At the DFT-LDA level, ordered BiSb2O4Br0.5Cl0.5 [I4/mmm] shows a conduction-band effective mass of 0.28 mₑ.